DFT results

In2SnS in I-42d; LDA; lowest optical phonon frequency at Γ (imaginary shown as negative) 37.98 cm-1